Simulation summary

According to SG4, LiInSeTe (space group R3m, no. 160) has a formation energy of -0.63 eV per atom.

According to HSE06, TaNb3Ru2 (space group Amm2) has a formation energy of -0.35 eV per atom.

At the PBEsol level, MgAl₂SnO₆ (space group R3, no. 146) shows a formation energy of -2.60 eV per atom.

According to r2SCAN, CrAl₃Ga (space group R-3m, no. 166) has a formation energy of 0.00 eV per atom.

At the MACE-MPA-0 (machine-learned potential) level, Ti₄AgZn (space group P4/mmm, no. 123) (remark: doubtful: it relaxed to a cell whose proportions differ from the given one's by over 8%) shows a formation energy of -0.11 eV per atom.

At the MACE-MPA-0 (machine-learned potential) level, ordered Hf₀.₅Ti₁.₅N (space group Imma, no. 74) shows a formation energy of -1.30 eV per atom.

According to optB86b-vdW, SrPdSn2Si (space group I4mm) has a formation energy of -0.57 eV per atom.

According to WC, CsRbO₂Cl (space group Cm, no. 8) (remark: doubtful: it includes the strain energy of another functional's geometry) has a formation energy of -1.26 eV per atom.